At the r2SCAN+rVV10 level, the ligand transfer O* + SOCl2 → O-SOCl* + Cl*, which hands Cl to a top W atom (originally bonded to 5 O) on bare monoclinic WO3(001) (1.08 nm² cell) shows a r(Cl-W) at the TS, bond formed of 2.54 Å, a r(S-O) at the TS, bond formed of 1.97 Å, a S-Cl separation at the saddle point (bond broken in the reaction) of 2.75 Å and a lower bound on the imaginary frequency of the first-order saddle point of 158 cm⁻¹.